(110)-oriented chalcopyrite-ordered In0.5Ga0.5As surface, 6.2 Å film by GGA-PBEsol -> E_vac − E_VBM 5.00 eV
Zn5S2SeTe2 (space group R3m), (11-20) surface, 8.1 Å film by r²SCAN -> E_vac − E_VBM 5.75 eV
HgBiAs (space group P3m1), (11-20) surface, 10.2 Å film by HSE (remark: doubtful: this k-mesh is coarse for a metal) -> E_vac − E_VBM 4.51 eV
Lu2Te3 (lutetium telluride) (space group R-3), (11-20) facet, 7.3 Å film by GGA-PBEsol -> E_vac − E_VBM 5.08 eV
Si (space group Ia-3), (110) surface, 7.0 Å film, hydrogen-capped by DFT-LDA -> E_vac − E_VBM 4.80 eV
LaH2Cl (space group R-3m), sheet, 2 layers by rVV10 -> E_vac − E_VBM 6.42 eV
LaZnPS (space group R-3m), (11-20) surface, 4.3 Å film by GGA-PBEsol -> E_vac − E_VBM 4.68 eV
stishovite (O2Si), (100) facet, 8.4 Å film by DFT-LDA -> E_vac − E_VBM 8.94 eV; vs experimental value: O2Si (amorphous): ionisation energy 9.4 eV
BaTiO3 (barium titanium oxide) (space group C2/m), (001) facet, 12.1 Å film by HISS -> E_vac − E_VBM 7.63 eV
RbNaSe (rubidium sodium selenide) (space group P4/nmm), (100) facet, 4.8 Å film by GGA-PBEsol -> E_vac − E_VBM 2.69 eV
AsO2 (space group Pnma), sheet, 2 layers by HSE06+D3 -> E_vac − E_VBM 9.92 eV
Cs2MgBr4 (cesium magnesium bromide) (space group I4/mmm), (100) facet, 8.0 Å film by r²SCAN -> E_vac − E_VBM 5.57 eV